Computed values

In2GaSn (space group P4/mmm) / r²SCAN / reflectance (λ = 450 nm) 88 % / reflectance (λ = 550 nm) 89 % / reflectance (λ = 633 nm) 88 % / reflectance (λ = 650 nm) 87 %